Within ωB97M-V/SMD//B3LYP-D4 with no outer waters, aqueous-phase [Fe(CN)₂(H₂O)₄]+ (octahedral, sextet, ligand bound by 2 C; ligand, in any protonation state: cyanide) is found to have a WBI(Fe–C_ligand) of 0.41, a Fe–Ow Wiberg bond index (min) of 0.18 and a highest WBI among the Fe–H2O bonds of 0.23.
Within ωB97M-V/SMD//B3LYP-D4 with no outer waters, aqueous-phase [Fe(CN)₂(H₂O)₄] (octahedral, quintet, ligand bound by 2 C; ligand, in any protonation state: cyanide) is found to have a WBI(Fe–C_ligand) of 0.32, a Fe–Ow Wiberg bond index (min) of 0.12 and a highest WBI among the Fe–H2O bonds of 0.13.